{"compound": "zinc-blende AlAs", "space_group": "F-43m", "system": "Si on As's site, charge -1", "method": "DFT (r2SCAN)", "diagonal element of the isotropic on-site force-constant matrix of Si [eV/Å²]": 12.5}
{"compound": "wurtzite aluminum nitride", "system": "silicon interstitial defect (Si_i), in the q = +4 charge state", "method": "DFT (r2SCAN)", "remark": "rough, as an atom is too loosely held to be harmonic", "smallest eigenvalue of the on-site force-constant matrix of Si [eV/Å²]": 18.2, "Si self-force constant in the principal direction of intermediate stiffness [eV/Å²]": 25.6, "Si self-force constant along the stiffest principal axis [eV/Å²]": 52.6}